DFT results

low-cristobalite SiO₂ (101) facet terminated by single silanols at 4.9/nm², O atom (bonded to W) of intact adsorbed WOF4, coverage 0.61 per nm²; r2SCAN ΔSCF on r2SCAN+rVV10 geometries (remark: its lab check passed, but had no case like this); O 1s XPS peak position on a binding-energy scale zeroed at the adsorbate-free surface's vacuum level and calibrated with one measured line 538.24 eV; XPS chemical shift of O 1s from the substrate component 0.27 eV; initial-state O 1s chemical shift referenced to the substrate signal 1.05 eV; final-state (screening) contribution to the O 1s binding energy shift from the substrate line -0.78 eV
a-Al₂O₃ (7.2 OH/nm²), surface O atom (bonded to H and 2 Al; donating an H bond to O; 2.5 Å below the adsorbate-free surface's top heavy atom) beside the adsorbed product of the step O-H* + HfCl4 → O-HfCl3* + HCl, coverage 0.90 per nm²; PBEsol ΔSCF on r2SCAN+rVV10 geometries (remark: its lab check passed, but had no case like this; one small patch, and a learned potential made the glass; the surface is metastable, as it has a lower form; the product may have lower forms); O 1s XPS peak position on a binding-energy scale zeroed at the adsorbate-free surface's vacuum level and calibrated with one measured line 537.83 eV; XPS chemical shift of O 1s from the substrate component 1.79 eV